Computed values

optPBE-vdW predicts that ordered Cu2Zn0.5Hg0.5SnSe3Te (Cm) (under uniaxial strain of +3% in the [010] direction, other dimensions fixed) has a ΔE vs. the undeformed cell of 5.281 meV atom⁻¹ and a σ_uniaxial (tensile > 0) of 2.151 GPa.